Computed values

a 6-atom Au cluster on α-cristobalite SiO2(101) with 2.4 OSiMe3 and 2.4 OH per nm², lowest form found, unreacted with the surface; HSE06+D3(BJ)//r2SCAN+rVV10 (remark: the same calculation in r2SCAN+rVV10 missed its lab check; may include a change of the surface itself; an atom lies within the surface; includes the cost of raising sunken adatoms to the surface); cluster binding energy per atom vs. separated adatoms on the surface (positive = bound) 1.65 eV
5-atom Fe nanocluster on the CH3-capped Si(111) surface, one CH3 per top Si atom, lowest form found, unreacted with the surface; rev-vdW-DF2 (remark: the same calculation in r2SCAN+rVV10 missed its lab check; may include a change of the surface itself; an atom lies within the surface; the lowest form lies wholly beneath the top layer; a cluster reacted with the surface in this method; the flat form isn't level); cluster binding energy per atom vs. separated adatoms on the surface (positive = bound) 0.65 eV; reaction energy for cluster(N) → cluster(N−1) + isolated adatom, all adsorbed 1.24 eV; ΔE per atom relative to bulk metal 1.05 eV; average energy per atom needed to remove all atoms of the cluster from the surface to vacuum as free atoms 3.98 eV; binding energy relative to separate adsorbed clusters of 3 and 2 atoms (positive if bound) 2.23 eV
a 3-atom Fe cluster on bare WC(0001), ending in W, lowest form found, unreacted with the surface; RPBE (remark: the same calculation in r2SCAN+rVV10 missed its lab check); cluster binding energy per atom vs. separated adatoms on the surface (positive = bound) 0.16 eV; reaction energy for cluster(N) → cluster(N−1) + isolated adatom, all adsorbed 0.30 eV; ΔE per atom relative to bulk metal 0.40 eV; average energy per atom needed to remove all atoms of the cluster from the surface to vacuum as free atoms 3.87 eV
a 6-atom Sb cluster on bare MgO(100), lowest form found, unreacted with the surface; PBEsol (remark: the same calculation in r2SCAN+rVV10 missed its lab check; a cluster changed between flat and heaped in this method; the flat form isn't level); cluster binding energy per atom vs. separated adatoms on the surface (positive = bound) 1.91 eV; reaction energy for cluster(N) → cluster(N−1) + isolated adatom, all adsorbed 2.52 eV; average energy per atom needed to remove all atoms of the cluster from the surface to vacuum as free atoms 2.68 eV; binding energy relative to separate adsorbed clusters of 4 and 2 atoms (positive if bound) 1.13 eV; binding energy relative to separate adsorbed clusters of 3 and 3 atoms (positive if bound) 1.89 eV